Q: What does r2SCAN meta-GGA give for TmNiIn in P-62m?
A: The reflectance (450 nm) is 47 %, the reflectance (550 nm) is 52 %, the reflectance (633 nm) is 50 % and the reflectance (650 nm) is 50 %.